First-principles data

- Ti-Nb compound TiNb (space group P3̄m1), 2:2 superlattice: r2SCAN meta-GGA calculated band gap 0.00 eV
- K₂BiSbS₂Te₂ (space group P2₁/m), 2:2 superlattice: HSE06 hybrid DFT calculated band gap 1.42 eV